Rb<sub>2</sub>Na<sub>2</sub>HfS<sub>4</sub> (space group C222) by HISS+SOC => average electron effective mass 0.51 m₀
ordered VGe<sub>0.25</sub>Sn<sub>0.75</sub> (space group P-43m) by AM05 (remark: not the ground state) => density of states within about 0.2 eV of the Fermi energy 2.760 states/eV per atom, spin polarization ratio near the Fermi energy 43.34 %, maximum local spin moment 1.530 μB
AgAlS2 (space group P3m1), -2.4% biaxial strain in the (11-20) plane by SOGGA => strain energy E<sub>s</sub> 11.83 meV/atom, average in-plane stress (tensile positive) -4.389 GPa
NiAu<sub>2</sub>In<sub>4</sub> (space group R-3m) by r2SCAN+rVV10 => volume 21 Å^3/atom
ZrAgAl (space group Amm2) by r2SCAN => calculated energy band gap 0.0 eV
graphite (C) (space group P63/mmc), +2.4% shear strain between [11-20] and [0001] by GFN1-xTB (tight binding) => strain energy E<sub>s</sub> 0.016 meV/atom, τ 0.026 GPa
CsBe<sub>4</sub>P<sub>3</sub> (space group P4/mmm) by DD-r2SCANH => calculated lowest direct bandgap 1.854 eV
GaAl3P3N (space group Pmm2) by optB88-vdW => volume 18 Å^3/atom
Ba2HgO2Br2 (space group C2/m) by optB88-vdW (remark: doubtful: it includes the strain energy of another functional's geometry) => formation energy from the elements -2.3 eV per atom
ZrNi<sub>2</sub>Sn (space group P6<sub>3</sub>/mmc) by MACE-MPA-0 (machine-learned potential) (remark: without LO-TO splitting) => maximum zone-center phonon frequency (no LO-TO splitting) 230 1/cm
LiCaCoH6 (space group F-43m), -1% biaxial strain in the (110) plane by HSE06 => calculated lowest direct bandgap 4.507 eV
Na2BaO2 (space group P-3m1) by BEEF-vdW (remark: doubtful) => direction-averaged hole mass m<sub>h</sub> (harmonic mean) 2.397 m₀